Computed values

ZrTi₂AlB (P4/mmm) was studied in GGA-PBEsol (remark: without LO-TO splitting), where its maximum zone-center phonon frequency (no LO-TO splitting) equals 686 cm^-1.
YZrIr2Al (I-4m2) (-1.2% uniaxial strain along [001]) was studied in r²SCAN (remark: without LO-TO splitting), where its maximum zone-center phonon frequency (no LO-TO splitting) equals 331 cm^-1.
Within HISS, AgZn₂Ga (R3m) (remark: without LO-TO splitting) is found to have a maximum zone-center phonon frequency (no LO-TO splitting) of 209 cm^-1.
Mg₂NiAu₃ (R3̄m) was studied in GGA-PBEsol (remark: without LO-TO splitting), where its maximum zone-center phonon frequency (no LO-TO splitting) equals 282 cm^-1.
Within MACE-MPA-0 (machine-learned potential), Mo₂RuNi (Pmm2) (remark: without LO-TO splitting) is found to have a maximum zone-center phonon frequency (no LO-TO splitting) of 173 cm^-1.
wolframite-type MgMoO₄ (P2/c) was studied in PET-OMAD-S (machine-learned potential) (remark: without LO-TO splitting), where its maximum zone-center phonon frequency (no LO-TO splitting) equals 874 cm^-1.
Zr₂Pt₂GaSb (I4̄2d) (4 GPa) was studied in HSE06 (remark: without LO-TO splitting), where its maximum zone-center phonon frequency (no LO-TO splitting) equals 250 cm^-1.
Ba₂Sr₃Pd (Immm) (under biaxial strain of -2.4% in the (001) plane, other dimensions fixed) was studied in GGA-PBEsol (remark: without LO-TO splitting), where its maximum zone-center phonon frequency (no LO-TO splitting) equals 158 cm^-1.
Within GGA-PBEsol, HgAl₄As₄Se (R3m) (keeping the HgGa₄As₄Se lattice) (remark: without LO-TO splitting) is found to have a maximum zone-center phonon frequency (no LO-TO splitting) of 385 cm^-1.
Na2TeCl4I2 (I4/m) was studied in GGA-PBEsol (remark: without LO-TO splitting), where its maximum zone-center phonon frequency (no LO-TO splitting) equals 266 cm^-1.
Within r²SCAN, Hf2VMo2 (R-3m) (+3.6% uniaxial strain along [11-20]) (remark: without LO-TO splitting) is found to have a maximum zone-center phonon frequency (no LO-TO splitting) of 220 cm^-1.
Within SevenNet-l3i5 (machine-learned potential), Na₂LaBiS₄ (P2/m) (remark: without LO-TO splitting) is found to have a maximum zone-center phonon frequency (no LO-TO splitting) of 250 cm^-1.
YSc3Al4Si4 (Cm) was studied in GGA-PBEsol (remark: without LO-TO splitting), where its maximum zone-center phonon frequency (no LO-TO splitting) equals 389 cm^-1.
Within GGA-PBEsol, InAlSb₂ (R3m) (under uniaxial strain of +1.6% in the [112̄0] direction) (remark: without LO-TO splitting) is found to have a maximum zone-center phonon frequency (no LO-TO splitting) of 313 cm^-1.
Within PET-OMat-S (machine-learned potential), HfTaIr₄Zn₂ (P4/mmm) (remark: without LO-TO splitting) is found to have a maximum zone-center phonon frequency (no LO-TO splitting) of 200 cm^-1.
Within vdW-DF-cx, BiSF (P3m1) (remark: without LO-TO splitting) is found to have a maximum zone-center phonon frequency (no LO-TO splitting) of 296 cm^-1.
Within GGA-PBEsol, ZnSnP₂ (P4̄m2) (remark: without LO-TO splitting) is found to have a maximum zone-center phonon frequency (no LO-TO splitting) of 330 cm^-1.
L11 PtPd (R3̄m) was studied in r²SCAN (remark: without LO-TO splitting), where its maximum zone-center phonon frequency (no LO-TO splitting) equals 212 cm^-1.
In₂MnZnF₆ (Fm3̄m) (under biaxial strain of +1% in the (110) plane) was studied in MACE-MPA-0 (machine-learned potential) (remark: without LO-TO splitting), where its maximum zone-center phonon frequency (no LO-TO splitting) equals 414 cm^-1.
Within r²SCAN, MgZnTe₂ (I4̄2d) (under biaxial strain of +1% in the (110) plane) (remark: without LO-TO splitting) is found to have a maximum zone-center phonon frequency (no LO-TO splitting) of 257 cm^-1.
Co₆ZnGaSn₄ (P6/mmm) was studied in r²SCAN (remark: doubtful; without LO-TO splitting), where its maximum zone-center phonon frequency (no LO-TO splitting) equals 294 cm^-1.
Within GGA-PBEsol, Mg₂Zn₃O₅ (R3̄m) (remark: without LO-TO splitting) is found to have a maximum zone-center phonon frequency (no LO-TO splitting) of 628 cm^-1.
Within GGA-PBEsol, NbW (Fd3̄m) (under uniaxial strain of -2% in the [001] direction) (remark: without LO-TO splitting) is found to have a maximum zone-center phonon frequency (no LO-TO splitting) of 257 cm^-1.
Within PBE0, Mg₂ZnCdPt₂O₈ (Imm2) (remark: without LO-TO splitting) is found to have a maximum zone-center phonon frequency (no LO-TO splitting) of 700 cm^-1.